{"compound": "gaseous SnMe4", "system": "name: tetramethyltin", "method": "G0W0@ωB97X-D3(BJ)//ωB97X-D3(BJ)", "E_B of occupied level 1 (numbered from the HOMO, degenerate levels grouped) [eV]": 10.1}
{"compound": "gaseous YI2", "system": "name: yttrium diiodide", "method": "G0W0@ωB97X-D3(BJ)//ωB97X-D3(BJ)", "remark": "not checked against measurements", "E_B of occupied level 1 (numbered from the HOMO, degenerate levels grouped) [eV]": 6.7, "E_B of occupied level 2 (numbered from the HOMO, degenerate levels grouped) [eV]": 9.9, "E_B of occupied level 3 (numbered from the HOMO, degenerate levels grouped) [eV]": 10.0, "E_B of occupied level 4 (numbered from the HOMO, degenerate levels grouped) [eV]": 10.3, "E_B of occupied level 5 (numbered from the HOMO, degenerate levels grouped) [eV]": 11.1, "E_B of occupied level 6 (numbered from the HOMO, degenerate levels grouped) [eV]": 20.4}
{"compound": "gaseous Sb(SiH3)3", "system": "name: tris(silyl)antimony", "method": "G0W0@ωB97X-D3(BJ)//ωB97X-D3(BJ)", "E_B of occupied level 1 (numbered from the HOMO, degenerate levels grouped) [eV]": 9.1}
{"compound": "gaseous AsBr2", "system": "name: arsenic dibromide", "method": "G0W0@ωB97X-D3(BJ)//ωB97X-D3(BJ)", "remark": "not checked against measurements", "E_B of occupied level 1 (numbered from the HOMO, degenerate levels grouped) [eV]": 8.7, "E_B of occupied level 2 (numbered from the HOMO, degenerate levels grouped) [eV]": 10.7, "E_B of occupied level 3 (numbered from the HOMO, degenerate levels grouped) [eV]": 10.9, "E_B of occupied level 4 (numbered from the HOMO, degenerate levels grouped) [eV]": 11.2, "E_B of occupied level 5 (numbered from the HOMO, degenerate levels grouped) [eV]": 11.7, "E_B of occupied level 6 (numbered from the HOMO, degenerate levels grouped) [eV]": 12.5}